Computed values

Compound; Space group; Functional; Result
Au6Zn8Ge; R-3, No. 148; DFT-r2SCAN; "Fermi-level DOS projected onto Au 5d orbitals (per eV per Au atom) 0.053; Fermi-level DOS projected onto Zn 3d orbitals (per eV per Zn atom) 0.005; Fermi-level DOS projected onto Ge 4s orbitals (per eV per Ge atom) 0.047; Fermi-level DOS projected onto Ge 4p orbitals (per eV per Ge atom) 0.48"
NbVPd; P-1, No. 2; DFT-r2SCAN; "stiffness matrix element C24 2.8 GPa; stiffness matrix element C25 -4.0 GPa; stiffness matrix element C26 -16.2 GPa; stiffness matrix element C34 -3.8 GPa; stiffness matrix element C35 0.2 GPa; stiffness matrix element C36 18.7 GPa"
CrRhCl6; C2, No. 5; r2SCAN+U+rVV10; Cr local moment 2.73 μ_B
Hf6MnSi2; P-62m; DFT-r2SCAN; "net magnetization 0.17 T; spin polarization at the Fermi level 35 %"
RbCaPS4; P21/m; r2SCAN+rVV10; "⟨q_Bader⟩(Rb) 0.84 e; ⟨q_Bader⟩(Ca) 1.55 e; ⟨q_Bader⟩(P) 1.62 e; ⟨q_Bader⟩(S) -1.00 e"
TlMnVBr6; C2, No. 5; r2SCAN+U+rVV10; "electric field gradient V_zz at Tl -4.13 ×10²¹ V/m²; Tl quadrupolar asymmetry parameter η_Q 0.31; electric field gradient V_zz at Mn 0.55 ×10²¹ V/m²; Mn quadrupolar asymmetry parameter η_Q 0.58; absolute value of the nuclear quadrupole coupling constant of manganese 4.37 MHz; position of the highest-frequency peak in the manganese NQR spectrum 1.24 MHz"
Ni4Cu7Zn; P-1, No. 2; DFT-r2SCAN; "plasma frequency ω_p 4.94 eV; root-mean-square Fermi velocity 4.26 ×10⁵ m/s; resistivity–mean free path product (ρλ) 9.16 ×10⁻¹⁶ Ω m²; lowest plasma frequency ω_p 4.77 eV; Drude plasma energy (maximum over directions) 5.16 eV; ρ × λ (best axis) 8.46 ×10⁻¹⁶ Ω m²"
Mo2Ni; I4/mmm; DFT-r2SCAN; "Fermi-level DOS projected onto Mo 4d orbitals (per eV per Mo atom) 0.76; Fermi-level DOS projected onto Ni 3d orbitals (per eV per Ni atom) 0.68"
NbCrMn; Imma, No. 74; DFT-r2SCAN; "absolute value of the nuclear quadrupole coupling constant of chromium 5.21 MHz; position of the highest-frequency peak in the chromium NQR spectrum 2.74 MHz; electric field gradient V_zz at Mn -1.71 ×10²¹ V/m²; Mn quadrupolar asymmetry parameter η_Q 0.77; absolute value of the nuclear quadrupole coupling constant of manganese 13.6 MHz; position of the highest-frequency peak in the manganese NQR spectrum 3.75 MHz"
RaCaOsO6; P312; r2SCAN shifted to the HSE06 gap; "calculated E_onset − E_g 0.33 eV; photon energy hν at the 10 per micron onset of direct absorption 2.99 eV; α_dir(589 nm) 0.00 per μm; ideal solar cell efficiency for a 0.5 μm thick absorber with direct absorption only 7.6 %"
ScPdCuIn; F-43m, No. 216; DFT-r2SCAN; "absorptive part of the interband relative permittivity at 3 eV 7.9; absorptive part of the interband relative permittivity at 5 eV 9.2"
Pt4Ag2Au5; P-1, No. 2; DFT-r2SCAN; volume per atom 16.6 Å3/atom
Cs2SnI4Br2; C2/m; r2SCAN+rVV10 shifted to the HSE06 gap; "n(589 nm) for E ⊥ bc 2.10; refractive index along the b axis at 589 nm 2.24; n_c(589 nm) 2.24"
C13H11FO4; P-1, No. 2; r2SCAN+rVV10; "electric field gradient V_zz at F 27.1 ×10²¹ V/m²; F quadrupolar asymmetry parameter η_Q 0.18"
K3Na2TlF6; C2/m, No. 12; DFT-HSE06; calculated VBM–CBM gap 4.91 eV
Ru4RhGa5; P4/mmm; DFT-r2SCAN; "electric field gradient V_zz at Rh -1.43 ×10²¹ V/m²; Rh quadrupolar asymmetry parameter η_Q 0.00"